Calculated properties

With AM05, we obtain for Ga1 Ni3 (I4/mmm) (uniaxial strain ∥ [110]: +1.5%, transverse dimensions constant) (remark: doubtful: the average over energy may be far from the value at the Fermi level itself, and can even change the other way) a mean density of states in a window of roughly ±0.2 eV centred on EF of 1.287 states/eV per atom.

Calculations on AuAsSe (P21/m) (at 4.5 GPa) with DFT-PBEsol (remark: doubtful) yield a mean density of states in a window of roughly ±0.2 eV centred on EF of 0.339 states/eV per atom.